InGaZnO₄ (amorphous), O atom (bonded to 3 In and 1 Zn; 3.48 Å from the defect) at interstitial H (charge +1; as a hydroxyl; nearest metals Ga at 2.3 Å, Zn at 2.5 Å, Zn at 2.5 Å, In at 2.6 Å and Zn at 2.7 Å)
functional: r²SCAN
remark: such values missed their lab check; a learned potential made the glass
¹⁷O quadrupole coupling C_Q (eQV_zz/h): 1.20 MHz
EFG tensor asymmetry: 0.70